compound; symmetry; theory; result
γ-CuMoO4; P-1; HSE06; "HSE06 maximum zone-center phonon frequency without the non-analytical term correction 1031 cm⁻¹; dS/dΩ of the strongest Raman line with ω > 50 cm⁻¹ (HSE06) 263.1 10⁻⁹ per cm and steradian; total Raman dS/dΩ (HSE06, non-LO modes with ω > 50 cm⁻¹) 1646.8 10⁻⁹ per cm and steradian; HSE06 area fraction of the strongest peak in the Raman spectrum 16 %; ω of the strongest Raman mode in HSE06 1031 cm⁻¹"
Be2 Mg1 Se3; Cmc2₁; r2SCAN, harmonic; "lowest zone-center optical phonon frequency from r2SCAN (imaginary modes shown as negative) 81 cm⁻¹; max. phonon frequency at q = 0 (r2SCAN, without NAC) 516 cm⁻¹; lowest phonon frequency at cell-doubling wave vectors from r2SCAN (negative values denote imaginary modes) 62 cm⁻¹; frequency of the most unstable phonon mode from r2SCAN (negative, or 0 if all modes are stable) 0 cm⁻¹; maximum phonon frequency (r2SCAN) 545 cm⁻¹; first moment of the normalized r2SCAN phonon density of states 271 cm⁻¹"